DFT results

## low-density amorphous InGaZnO₄ (5.24 g/cm³), Zn atom (bonded to 3 O at 1.83 to 1.93 Å), defect-free, melt-quenched sample 6
r2SCAN results
remark: such values missed their lab check; a learned potential made the glass
⁶⁷Zn NQCC (C_Q): 53.2 MHz
electric field gradient asymmetry parameter: 0.42